First-principles data

one adsorbed Cl atom on an Rh(111) substrate | transition-state theory on r²SCAN+rVV10 with PBEsol's prefactor (remark: this method missed its lab check on barriers; the slab's magnetism may be an artefact; only a scale, as the barrier is under 3 kT) | rate per path of hopping in the easiest direction (400 °C): 2.4e+11 s⁻¹
HfZrO4 (HZO) in Pc, No. 7, complex of a substitutional C impurity at the O site and a substitutional Al impurity at the Hf site (C_O–Al_Hf), polar orthorhombic phase, Hf and Zr in alternate (001) planes, charge 0, spin 1/2, on the O site with 2 Hf and 1 Zr at a mean 2.11 Å, about C1 symmetry, nucleus: Zr with 7 O at 2.09 to 2.26 Å, 3.15 Å from the atom with the most spin | HSE06 (remark: the isotropic part is numerically unsure by about 3 MHz; the isotropic part lacks core polarization) | principal ⁹¹Zr hyperfine value (smallest in size): -11.4 MHz | principal ⁹¹Zr hyperfine value (middle in size): -11.7 MHz | principal ⁹¹Zr hyperfine value (largest in size): -16.1 MHz
tetragonal IrO2 (iridium oxide) in P42/mnm, No. 136, rutile-type structure, in tension along [001], other stresses relaxed | r2SCAN (remark: run without spin, though a magnetic state lies lower at the highest stress) | true tensile stress (at 1% tensile strain): 5.29 GPa | true tensile stress (at 2.5% tensile strain): 13.4 GPa | true tensile stress (at 5% tensile strain): 26.7 GPa | true tensile stress (at 7.5% tensile strain): 39.2 GPa | true tensile stress (at 10% tensile strain): 50.1 GPa | true tensile stress (at 12.5% tensile strain): 59.2 GPa
alpha-beryllium oxide, complex of an interstitial H atom and a substitutional Li impurity at the Be site (H_i–Li_Be), charge 0, atom: Be with 4 O at 1.62 to 1.72 Å and 1 Li at 2.16 Å, 2.2 Å from the defect | r2SCAN | Bader charge of Be (ground state): 1.72 e | change in the Bader charge of Be (from the perfect crystal): 0.00 e
an extra Ni atom in amorphous Ta2O5, charge 0, mean over cells | r2SCAN (remark: not checked against measurements; a learned potential made the glass) | barrier to migrate 10 Å from its lowest site: 1.12 eV
tetragonal SrTiO3 in I4/mcm, Os on Ti's site, net spin 3 μB at charge +1 and 2 μB at charge 0 | r2SCAN (remark: depends on the cell's size; may include a distortion of the host itself; this method missed its lab check) | transition level above valence band (+1/0): 1.93 eV | transition level below conduction band (+1/0): 0.37 eV
gaseous LaCl3(py), name: trichloro(pyridine)lanthanum | ωB97M-V//ωB97X-D3(BJ) (remark: not checked against measurements) | vertical ionization energy: 10.53 eV | adiabatic ionization energy: 9.40 eV | vertical electron affinity: 0.80 eV | adiabatic electron affinity: 1.43 eV | anion vertical detachment energy: 1.83 eV
post-reaction complex of the ligand exchange SnH3Cl + AlH3 → SnH4 + AlH2Cl in the gas phase, singlet | r²SCAN-D4//ωB97X-D3(BJ) (remark: not checked against measurements) | enthalpy at 298 K relative to the separated reactants: -111.2 kJ/mol
Zn-doped GaP (F-43m, 3.9×10²⁰ cm⁻³, 1.56% of Ga sites substituted), periodic array of neutral dopants, at the undoped r2SCAN lattice | r2SCAN (remark: not checked against measurements) | change from spin-orbit coupling in the Fermi level's depth in the band (undoped host with as many holes in rigid bands): 0.026 eV
4H-silicon carbide, substitutional Nb impurity at the Si site (Nb_Si), 4H polytype, quasi-cubic (k) Si site, neutral, 1 unpaired electron, averaged over directions | r²SCAN + T-matrix and Boltzmann transport (remark: this method missed its lab check; leaves out scattering by the defect's spin or reorientation; rough, as its electronic state depends on the k-points; the force constants are rough) | lattice thermal conductivity at 300 K (1e17 defects/cm³): 425 W/(m K) | lattice thermal conductivity at 300 K (1e18 defects/cm³): 397 W/(m K) | lattice thermal conductivity at 300 K (1e19 defects/cm³): 301 W/(m K) | lattice thermal conductivity at 300 K (1e20 defects/cm³): 153 W/(m K)
m-zirconia, complex of a substitutional Si impurity at the Zr site and a substitutional Ge impurity at the Zr site (Si_Zr–Ge_Zr), charge -1, spin 1/2, about C1 symmetry, nucleus: Ge with 3 O at 1.82 to 1.87 Å, part of the defect and with the most spin | DD-PBE0 on HSE06 geometries (remark: this charge is never the stable one; the isotropic part lacks core polarization) | isotropic ⁷³Ge hyperfine coupling a: -991 MHz | axial ⁷³Ge hyperfine coupling b (A∥ = a + 2b): -15.2 MHz
wurtzite-phase Al0.67Sc0.33N(0001) layer between two aluminum (111) contacts held at the same potential, 8 cation planes thick, ordered alloy with zigzag chains of the rarer cation, fcc Al strained to fit the film, abrupt single-domain model, polarized from bottom to top, with one N moved from the film's outermost layer into the electrode at the top interface, one per 55 Å², neutral cell, planes counted from the interface that the polarization points away from | r²SCAN+rVV10 (remark: not checked against measurements; an electrode reconstructed) | density of states at the Fermi level in cation plane 1: 0.032 per eV per cation | density of states at the Fermi level in cation plane 2: 0.0042 per eV per cation | density of states at the Fermi level in cation plane 3: 0.00062 per eV per cation | density of states at the Fermi level in cation plane 4: 0.00016 per eV per cation | density of states at the Fermi level in cation plane 5: 0.00036 per eV per cation | density of states at the Fermi level in cation plane 6: 0.0017 per eV per cation
In-Ga-Zn oxide (amorphous, 2:3:1 metal atomic ratio), O atom (bonded to 3 Ga; 3.57 Å from the defect) at an O vacancy holding one H (charge +1; as H on metal; the missing O was bonded to 2 In and 2 Ga; nearest metals Ga at 1.9 Å, Ga at 2.4 Å, In at 2.4 Å, In at 2.8 Å and In at 3.4 Å) | r2SCAN (remark: such values missed their lab check; a learned potential made the glass) | quadrupole coupling C_Q of ¹⁷O: 4.53 MHz | field-gradient asymmetry η: 0.57
orthorhombic ZrSi2 (zirconium disilicide) in Cmcm, No. 63, Cu diffusing by the vacancy mechanism, on Si's site, paired with a vacancy of Si, axes c < a < b | optB86b-vdW on r²SCAN geometries (remark: not checked against measurements) | solute-vacancy binding energy (positive if they attract): -0.25 eV
amorphous In-Zn oxide (In:Zn = 5:1), O atom (bonded to 3 In and 1 Zn; to 4 In without the defect; 2.57 Å from the defect) at interstitial H (charge -1; as H on metal; nearest metals In at 1.8 Å, In at 2.3 Å, In at 2.5 Å, In at 3.1 Å and In at 3.1 Å) | LAK on r²SCAN geometries (remark: such values missed their lab check; a learned potential made the glass; usually not the lowest form at this charge; includes a lasting rearrangement of the glass; the sign means little, as η is near 1) | quadrupole coupling C_Q of ¹⁷O: 3.24 MHz
perovskite-phase BaZrO3 with 2 lanthanum substituted for barium and 1 barium vacancy for every 8 formula units, lowest arrangement found, stress-free, space group Pm, pseudocubic axes a ≤ b ≤ c | LDA (remark: not checked against measurements) | lattice constant a: 4.097 Å | lattice constant b: 4.102 Å | lattice constant c: 4.119 Å | volume per formula unit: 69.23 Å³ | mean bond angle at the anions that join octahedra: 162.5 degrees | largest deviation of a cell angle from 90°: 0.1 degrees